tetragonal BaTiO3 (110) covered by orthorhombic Hf3AlN (001)
functional: r²SCAN+rVV10
remark: this method failed a lab check: work of separation
work per unit area to separate the interface into two free surfaces: 2.73 J m⁻²

hexagonal WS2 (0001) on orthorhombic SrCaGe (001)
functional: r²SCAN+rVV10 with HSE06 band edges
Ev(WS2) - Ev(SrCaGe): -1.09 eV
Ec(WS2) - Ec(SrCaGe): -0.444 eV

Fm-3m YB12(111) on P6/mmm SrPd5(0001)
functional: r²SCAN+rVV10
work per unit area to separate the interface into two free surfaces: 4.70 J m⁻²
minimum interfacial distance: 2.33 Å
work function difference (YB12 minus SrPd5): 1.97 eV

monoclinic La2SiO5 (010) covered by cubic TlCl (110), coincidence cell 2
functional: r²SCAN+rVV10
work per unit area to separate the interface into two free surfaces: 0.864 J m⁻²
minimum interfacial distance: 2.33 Å
interface dipole Δ: 0.254 eV